Calculated properties

r2SCAN+rVV10 gives the reaction B-N + HF → B-F + H-N of one molecule with one B-N bond in a-SiBCN (8 at.% H, Si28B24N54C8H10 supercell) (at one 1.43 Å bond picked as typical, with the attacked B bonded to 3 N, and the leaving N to 3 B at angles of 111° and 123° to the bond, with the molecule beside it, before it reacts) (remark: the glass is a bond-switching model) a B(attacked)–N(leaving) distance of 1.43 Å, a distance from the molecule-derived F to the attacked B site of 3.48 Å, a separation between the incoming molecule's F and the transferred H of 0.99 Å and a N(leaving)–H(transferred) distance of 3.39 Å.